First-principles data

According to HSE, UPb2 in Cmmm has a density of electronic states g(E) within roughly 0.2 eV on either side of the Fermi level of 0.440 states/eV per atom, a spin polarization near the Fermi level of 15.45 % and a highest spin moment of any atom of 2.737 μB.
At the HSE level, Ag$_{5}$Sc$_{4}$Zr in P4/mmm, no. 123 shows a density of electronic states g(E) within roughly 0.2 eV on either side of the Fermi level of 0.679 states/eV per atom.
At the HSE level, the (110) face of AlAu in P4/nmm, no. 129 (10.0 Å film) shows a density of electronic states g(E) within roughly 0.2 eV on either side of the Fermi level of 0.195 states/eV per atom.
At the optB88-vdW level, Ni$_{5}$Ta in C2/m, no. 12 shows a density of electronic states g(E) within roughly 0.2 eV on either side of the Fermi level of 0.781 states/eV per atom.
At the optB88-vdW level, RhV$_{4}$ in C2/m, no. 12 shows a density of electronic states g(E) within roughly 0.2 eV on either side of the Fermi level of 0.873 states/eV per atom.
According to HISS, Cu$_{8}$Pd in I4/mmm, no. 139 has a density of electronic states g(E) within roughly 0.2 eV on either side of the Fermi level of 0.201 states/eV per atom.
According to v2-sregTM, the (11$\bar{2}$0) face of CTiV in R3m, no. 160 (7.5 Å film) has a density of electronic states g(E) within roughly 0.2 eV on either side of the Fermi level of 0.935 states/eV per atom.
At the HSEsol+SOC level, the (010) surface of PtAg in Pmmn (4.7 Å film) shows a density of electronic states g(E) within roughly 0.2 eV on either side of the Fermi level of 0.386 states/eV per atom.
According to DFT-LDA, the (0001) face of Sn$_{2}$Ta in P6$_{4}$22, no. 181 (14.8 Å film) has a density of electronic states g(E) within roughly 0.2 eV on either side of the Fermi level of 0.812 states/eV per atom.
At the GGA-PBEsol level, the (010) face of Ag$_{3}$Al$_{2}$Au$_{8}$ in Cmmm, no. 65 (7.5 Å film) shows a density of electronic states g(E) within roughly 0.2 eV on either side of the Fermi level of 0.335 states/eV per atom.
At the r2SCAN+D3(BJ) level, the (001) face of Ge$_{2}$Pt$_{4}$Sr$_{3}$ in C2/m, no. 12 (8.5 Å film) shows a density of electronic states g(E) within roughly 0.2 eV on either side of the Fermi level of 0.486 states/eV per atom.
According to BLYP, the (110) face of CHfNTi in P4/mmm, no. 123 (4.4 Å film) has a density of electronic states g(E) within roughly 0.2 eV on either side of the Fermi level of 0.340 states/eV per atom.
At the GGA-PBEsol level, a (101)-cut slab of CuInSn (about 11 Å thick ({111} on the underlying cubic axes), with Au for the outermost In) shows a density of electronic states g(E) within roughly 0.2 eV on either side of the Fermi level of 0.468 states/eV per atom.
At the rVV10 level, a two-dimensional structure of Hf$_{2}$Se$_{4}$Te$_{2}$Ti in Cm, no. 8 (2 layers) shows a density of electronic states g(E) within roughly 0.2 eV on either side of the Fermi level of 0.285 states/eV per atom.
At the r²SCAN level, the (111) face of Br$_{6}$Cs$_{2}$W in Fm$\bar{3}$m, no. 225 (12.2 Å film) shows a density of electronic states g(E) within roughly 0.2 eV on either side of the Fermi level of 1.458 states/eV per atom.
At the DFT-LDA level, MgGa5 in C2/m shows a density of electronic states g(E) within roughly 0.2 eV on either side of the Fermi level of 0.346 states/eV per atom.